Y2RuPtC in P4/mmm; r2SCAN; L* value: 72; CIELAB a* (+ red, − green): 6; yellowness (b*): 6; CIELAB chroma C*: 9
Zn5Ga2Al4 in C2/m; r2SCAN; L* value: 93; CIELAB a* (+ red, − green): 0.00; yellowness (b*): 0.00; CIELAB chroma C*: 0.00
BaHf4S8 in R-3m; r2SCAN+rVV10; L* value: 49; CIELAB a* (+ red, − green): 2; yellowness (b*): -21; CIELAB chroma C*: 21
ScPtAs in P-62m; r2SCAN; L* value: 76; CIELAB a* (+ red, − green): -3; yellowness (b*): 2; CIELAB chroma C*: 4
Ca2NiCu in R3m; r2SCAN+rVV10; L* value: 76; CIELAB a* (+ red, − green): 0.00; yellowness (b*): -2; CIELAB chroma C*: 2
TiNiRhPd in Pmmm; r2SCAN; L* value: 86; CIELAB a* (+ red, − green): -1; yellowness (b*): 0.00; CIELAB chroma C*: 1
Au3InSb in Cmcm; r2SCAN; L* value: 82; CIELAB a* (+ red, − green): 1; yellowness (b*): 3; CIELAB chroma C*: 3
MgPdCuAu in Pmmm; r2SCAN; L* value: 83; CIELAB a* (+ red, − green): 4; yellowness (b*): 7; CIELAB chroma C*: 8
MgHfCoNi in F-43m; r2SCAN; L* value: 77; CIELAB a* (+ red, − green): -1; yellowness (b*): 10; CIELAB chroma C*: 10
Ba6RhPdIn in P312; r2SCAN; L* value: 72; CIELAB a* (+ red, − green): 2; yellowness (b*): 7; CIELAB chroma C*: 7
Ca3Au3Si in C2/m; r2SCAN; L* value: 76; CIELAB a* (+ red, − green): 2; yellowness (b*): 4; CIELAB chroma C*: 4
TaV2W3 in P4/mmm; r2SCAN; L* value: 79; CIELAB a* (+ red, − green): 1; yellowness (b*): 1; CIELAB chroma C*: 1
SrCaAuGa in Amm2; r2SCAN; L* value: 81; CIELAB a* (+ red, − green): -1; yellowness (b*): 16; CIELAB chroma C*: 16
Y2NiCu2 in C2/m; r2SCAN; L* value: 81; CIELAB a* (+ red, − green): 0.00; yellowness (b*): 3; CIELAB chroma C*: 3
Mg2Ag2Au in C2/m; r2SCAN; L* value: 87; CIELAB a* (+ red, − green): 3; yellowness (b*): -1; CIELAB chroma C*: 3
Ca2Sn2Bi3 in C2/m; r2SCAN+rVV10; L* value: 78; CIELAB a* (+ red, − green): 1; yellowness (b*): -4; CIELAB chroma C*: 4